DFT results

* rhombohedral ScGa3Zn2O8 (R-3m): PBEsol (remark: without LO-TO splitting) highest zone-center phonon frequency 666 cm⁻¹
* tetragonal AlIn2Sc (P4/mmm), in the unit cell of YIn2Al: vdW-DF2 (remark: without LO-TO splitting) highest zone-center phonon frequency 147 cm⁻¹
* rhombohedral ordered Cd0.8Hg0.2Se (R3m), under an applied pressure of 4 GPa: HSE06 (remark: without LO-TO splitting) highest zone-center phonon frequency 215 cm⁻¹
* tetragonal Cu2Ta3 (I4/mmm), under an applied pressure of 4 GPa: HSE06 (remark: without LO-TO splitting) highest zone-center phonon frequency 207 cm⁻¹
* trigonal Ga3NPSb (P3m1), under an applied pressure of 8 GPa: PBEsol (remark: without LO-TO splitting) highest zone-center phonon frequency 583 cm⁻¹
* tetragonal GaLi2F5 (P4/mmm): r2SCAN (remark: without LO-TO splitting) highest zone-center phonon frequency 702 cm⁻¹
* rhombohedral AlSe (R3m): rev-vdW-DF2 (remark: without LO-TO splitting) highest zone-center phonon frequency 450 cm⁻¹
* monoclinic SiC2O4 (C2/c): r2SCAN+rVV10 (remark: without LO-TO splitting) highest zone-center phonon frequency 1731 cm⁻¹
* D019 Fe3Sn (P63/mmc), +0.5% uniaxial strain along [1-100]: PBEsol (remark: without LO-TO splitting) highest zone-center phonon frequency 271 cm⁻¹
* hexagonal Nb4N2PAs (P-6m2): PBEsol (remark: without LO-TO splitting) highest zone-center phonon frequency 530 cm⁻¹
* LiBiF6 (P312): HSE06 (remark: without LO-TO splitting) highest zone-center phonon frequency 578 cm⁻¹
* Ba2SrMn2O8 (R-3m), +1.5% biaxial strain in the (0001) plane: MACE-MPA-0 (machine-learned potential) (remark: without LO-TO splitting) highest zone-center phonon frequency 840 cm⁻¹